| formula | system | theory | remark | isotropic component of the germanium-73 hyperfine tensor [MHz] | ⁷³Ge axial hyperfine parameter b (defined by A∥ = a + 2b) [MHz] |
|---|---|---|---|---|---|
| rutile GeO2 | silver substitutional on germanium, charge -1, spin 1, about D2h symmetry, nucleus: Ge with 6 O at 1.82 to 1.92 Å, 3.46 Å from the atom with the most spin, mean of 4 alike | HSE | the isotropic part lacks core polarization | -0.83 | -0.19 |
| Ge | substitutional cobalt dopant, at the measured lattice, charge -1, spin 1, about C3v symmetry, nucleus: Ge with 4 Ge at 2.45 to 2.46 Å, 6.14 Å from the atom with the most spin, mean of 3 alike | PBEsol on HSE06 geometries | a mean over unlike nuclei or directions; sensitive to the k-mesh; the isotropic part lacks core polarization | -3.47 | 0.11 |